Simulation summary

DFT (LDA) gives Ga6AlN7 (space group C2/m) (remark: doubtful) an average electron effective mass of 0.24 m0.
DFT (r2SCAN) gives Sn5Si3C2 (space group Cm) a mean radius of the first coordination shell around the tin site of 2.838 Å.
DFT (LDA) predicts that Au2ZnSnSe4 (space group Aem2) has a near-Fermi-level density of states (DOS, window half-width ≈ 0.4 eV) of 0.298 states/eV per atom.
DFT-PBEsol predicts that Cu5Zn (space group P-3m1) (+2.4% biaxial strain in the (11-20) plane) has a near-Fermi-level density of states (DOS, window half-width ≈ 0.2 eV) of 0.295 states/eV per atom, an elastic strain energy of 9.073 meV per atom and a mean biaxial stress (tension positive) of 5.618 GPa.
DFT-PBEsol predicts that PtPdTe2Se2 (space group P3m1) has a calculated bandgap of 0.0 eV.
HSE03 predicts that a nanosheet of Sn2SSe (remark: doubtful: the k-points may have missed a band edge, or a crossing of bands) has a calculated minimum vertical band gap of 1.353 eV.
DFT-PBE gives Sc2TiGeO7 (space group Cmc2_1) a volume per atom of 11 Å3/atom.
DFT (r2SCAN) predicts that SrNiInF7 (space group C2/c) has a max. atomic spin moment ms of 1.760 Bohr magnetons.
GFN1-xTB (tight binding) gives HfTi3N4 (space group C2/m) a volume per atom of 9 Å3/atom.
DFT-PBEsol predicts that Ca2InSb (space group Amm2) has a density ρ of 4.489 g cm⁻³, an average nearest-neighbour interatomic distance of 3.090 Å, an a-axis length of 4.354 Å, a length of lattice vector b of 4.635 Å, a length of lattice vector c of 11.61 Å and an In-site bond length averaged over the 9 nearest neighbours of 3.227 Å.
DFT-PBEsol gives SrCl2 (space group Pnnm) (remark: without LO-TO splitting) a maximum zone-center phonon frequency (no LO-TO splitting) of 230 1/cm.
DFT-PBE predicts that Ge2STe (space group R-3m) (remark: doubtful: the gap is so narrow that the bands may be crossed or inverted) has a calculated minimum vertical band gap of 0.071 eV.
DFT-PBE predicts that HfSi3C2Ge2 (space group P3m1) (at 4 GPa) has an a-axis length of 3.097 Å, a length of lattice vector c of 14.06 Å, a density ρ of 6.143 g cm⁻³, an average nearest-neighbour interatomic distance of 2.130 Å, a minimum distance from Ge to its nearest neighbors of 2.403 Å and a distance from Ge to its farthest first-shell neighbor of 2.671 Å.
PET-OMat-S (machine-learned potential) gives LaTaO4 (space group P2/c) (+2.25% shear strain between [001] and [010]) an elastic strain energy of 1.395 meV per atom and a stress in shear of 1.423 GPa.
DFT-PBEsol predicts that Li2TaNbO6 (space group R3) (-0.5% biaxial strain in the (0001) plane) (remark: doubtful) has an average electron effective mass of 3.46 m0.
MACE-MPA-0+D3(BJ) (machine-learned potential) gives Ga2Al2GeO8 (space group C2/m) (+2% uniaxial strain along [001]) a volume per atom of 10 Å3/atom.
DFT-PBE gives CoNiGeSi (space group Pmn2_1) (-2.4% biaxial strain in the (001) plane) (remark: doubtful) a minimum distance from Co to its nearest neighbors of 2.321 Å and a distance from Co to its farthest first-shell neighbor of 2.840 Å.
PET-OMat-S (machine-learned potential) predicts that Hf4ZrNbN6 (space group P3m1) (-1.5% biaxial strain in the (0001) plane) has a volume per atom of 11 Å3/atom.
DFT-PBEsol predicts that Ag10Cu2Sn3Sb (space group Pm) (+1.6% uniaxial strain along [010]) has a calculated bandgap of 0.0 eV.
EAM (force field) gives Fe6Co6PtNi (space group P4mm) (+0.5% biaxial strain in the (100) plane) an elastic strain energy of 0.242 meV per atom and a mean biaxial stress (tension positive) of 0.668 GPa.
DFT-PBEsol gives ZrSi2O6 (space group C2) (+2.4% uniaxial strain along [010]) an a-axis length of 9.891 Å, a length of lattice vector b of 5.013 Å, a length of lattice vector c of 5.809 Å, a density ρ of 2.808 g cm⁻³, an average nearest-neighbour interatomic distance of 1.669 Å and a minimum distance from Zr to its nearest neighbors of 1.936 Å.
r²SCAN+SOC gives Ti2NbCu3 (space group P3m1) (remark: doubtful: it includes the strain energy of another functional's geometry) a formation energy of 0.2 eV/atom.
DFT (r2SCAN) predicts that Sr2HfSnO6 (space group Fm-3m) has an a-axis length of 8.170 Å, a density ρ of 6.924 g cm⁻³ and an average nearest-neighbour interatomic distance of 2.210 Å.
DFT-PBE gives KAuO2 (space group Cmcm) (-2% uniaxial strain along [001]) a distance from K to its farthest first-shell neighbor of 2.902 Å and an average transverse strain of 0.599 %.